Calculated properties

We ran r²SCAN+rVV10 on a Tl3SbS3(10-11) slab [R3m] and found that its surface energy is 0.27 J/m2.
When a Cs3NaCuSiAs3(0001) slab [P-6] is calculated with r²SCAN+rVV10, the surface energy is 0.45 J/m2.
When the (0001) surface of NiMn2GeO6 [R3] is calculated with r²SCAN+U, the surface energy is 0.90 J/m2.
When the (2-1-13) face of Rb2Mo3O9(TeO3) [R3] is calculated with DFT-r2SCAN (remark: perhaps lowered by a distortion), the surface energy is 0.32 J/m2.
We ran r²SCAN+rVV10 on the (33-1) surface of Cd3Se2S [Cc] and found that its surface energy is 0.51 J/m2.
We ran DFT-PBEsol on a La2Si2As2P3H(101) slab [P21] and found that its surface energy is 0.70 J/m2.
We ran DFT-r2SCAN on a FeNiAs6(301) slab [Pn-3] (no spin) and found that its surface energy is 1.18 J/m2.
We ran DFT-r2SCAN on a Nb6RhAl(211) slab [Pm-3] and found that its surface energy is 2.40 J/m2.